First-principles data

According to PET-MAD-S 1.6 (machine-learned potential), Ti6CuGa2(10-10) surface (P-62m) (18.8 Å thick layer) has a specific surface energy of 2.2 J m-2. According to r2SCAN+D3(BJ)+SOC, the (001) surface of HfTi4C5 (I4/m) (8.7 Å film) (remark: doubtful: it includes the strain energy of another functional's geometry) has a specific surface energy of 2.2 J m-2. According to DFT (PBEsol), Bi3AsS3(010) surface (P2_1/m) (6.2 Å thick layer) has a specific surface energy of 0.6 J m-2. At the HSE06 hybrid DFT level, RbLi2BiCl6(11-20) surface (R-3) (9.9 Å thick layer) shows a specific surface energy of 0.2 J m-2. According to HSE06 hybrid DFT, the (100) surface of Ag4Zn5 (I4/mmm) (12.4 Å film) (remark: doubtful: it includes the strain energy of another functional's geometry) has a specific surface energy of 1.0 J m-2. According to HSE06 hybrid DFT, IrCoPtAl(110) surface (P4mm) (7.8 Å thick layer) (remark: doubtful: it includes the strain energy of another functional's geometry) has a specific surface energy of 2.1 J m-2. At the TM level, HfTi2SiO8(010) surface (Imm2) (9.7 Å thick layer) (remark: doubtful: it includes the strain energy of another functional's geometry) shows a specific surface energy of 1.2 J m-2. According to HSE06 hybrid DFT, Ti2MoGe2(101) surface (P4/mbm) (12.3 Å thick layer) (remark: doubtful: it includes the strain energy of another functional's geometry) has a specific surface energy of 2.3 J m-2.